According to r2SCAN+rVV10, a surface Al atom (bonded to 3 N, and to O of the adsorbate; 1.9 Å below the adsorbate-free surface's top heavy atom; one of 2 alike) beside intact adsorbed acetic acid on F/AlN(0001) at θ = 0.75 F per surface Al (coverage 1.00 × 10¹⁴ cm⁻²) (remark: the slab has an unscreened polarization field; a bond of the surface opens) has a smallest bonded Al–N distance of 1.84 Å, a d_max(Al–N) of 1.87 Å and a surface–adsorbate Al–O bond length of 1.94 Å.